Calculated properties

rVV10 run on C6F4Cl2 (P21/c) finished: formation energy from the elements = -0.7 eV atom⁻¹
HSE06 run on Mg4LaIn3 (P4/mmm) finished: K0 = 45 GPa
r2SCAN+D3(BJ) run on C2ZnN2 (I-42d), 4 GPa finished: mean atomic volume = 14 Å3/atom
DD-PBE0 run on C4H10O (P1), at 3 GPa finished: calculated minimum direct band gap = 10.11 eV
r²SCAN run on In2Al3AsSb4 (Cm) finished: calculated bandgap = 0.9 eV
r²SCAN run on Y2Ni4AlSi3 (P-4m2) finished: lattice parameter a = 3.948 Å, cell parameter along the c axis = 9.599 Å, calculated density = 5.813 g/cm^3, mean NN distance = 2.453 Å, min. Ni–1NN distance = 2.285 Å, maximum first-shell bond length around nickel = 2.364 Å
PBEsol run on BeMg2Te3 (Cmc2_1) finished: total (electronic + ionic) dielectric constant = 9
PBEsol run on Mg3Zn3S4Se2 (P3m1), +2% uniaxial deformation along [1-100] finished: mean atomic volume = 22 Å3/atom
MACE-MPA-0 (machine-learned potential) run on Zr2Nb3CrN6 (P3m1) finished: softest optical mode frequency at q = 0 (negative if unstable) = 75.74 1/cm
r²SCAN run on Ta2W3Sn (Cmmm) finished: mean atomic volume = 17 Å3/atom
r²SCAN run on NpNi2Si2 (I4/mmm) finished: mean atomic volume = 15 Å3/atom
GAM run on InGaBi2 (R3m) finished: calculated bandgap = 0.0 eV